DFT results

compound & system & functional & remark & ΔEB(Ga 2p) with respect to the pristine-film Ga average [eV] \\
\hline
InGaZnO4 quenched into the amorphous state at 270 K ps⁻¹ & Ga atom (neighbours O at 1.92, 1.93, 2.01, 2.15 and 2.33 Å; H at 1.67 Å; nearest metal Ga at 2.83 Å; 1.67 Å from the defect) at an O vacancy holding one H (charge +1; as H on metal; the missing O was bonded to 1 In, 1 Ga and 2 Zn; nearest metals Ga at 1.9 Å, In at 2.2 Å, Zn at 2.3 Å, Zn at 2.5 Å and Zn at 3.6 Å) & LAK ΔSCF on r2SCAN geometries & not checked against measurements; a learned potential made the glass; includes a lasting rearrangement of the glass; without the cell's charged background, about 0.2 eV higher per unit of positive charge & -0.09 \\